Q: What does DFT-PBEsol give for Ba3Sm4O9 (R3)?
A: The ΔE(f → empty bands) in the Hubbard-I limit is 6.4 eV.